DFT results

crystal & space group & case & method & result \\
\hline
Sn4Ge3Si9 & No. 6 & - & HSE06 & calculated widest gap near the Fermi level 0.656 eV; calculated gap between filled and empty levels 0.656 eV \\
Sc3NiGa3Ge2 & P-62m & (10-10) surface, 11.4 Å film & r2SCAN & density of states within about 0.2 eV of the Fermi level 0.276 states/eV per atom \\